DFT results

butanal adsorbed on Mo(110), with half a layer of O in threefold hollows (2×1), coverage 0.89 per nm², intact by vdW-DF2 -> shortest adsorbate–surface O–Mo distance 2.14 angstrom